amorphous InGaZnO4 (a-InGaZnO4), O atom (bonded to 1 In and 2 Ga at 1.89 to 2.13 Å), melt-quench model no. 6, without defects by HSE06 on r2SCAN geometries (remark: such values missed their lab check; a learned potential made the glass) → C_Q (e²qQ/h) of ¹⁷O -4.10 MHz